DFT results

At the mBEEF level, a neutral Cl vacancy (1-fold site) in MnCl4 [P2/c] (30-atom cell, Cl-rich) (remark: doubtful: it includes the strain energy of another functional's geometry) shows a formation energy E_f of 0.33 eV.
According to r2SCAN, a neutral Ta monovacancy (V_Ta) in trigonal TaSn2S3Se3 [P3m1, no. 156] (36-atom host supercell, chemical potentials taken from the elemental phases) (remark: doubtful: it includes the strain energy of another functional's geometry) has a formation energy E_f of 3.07 eV.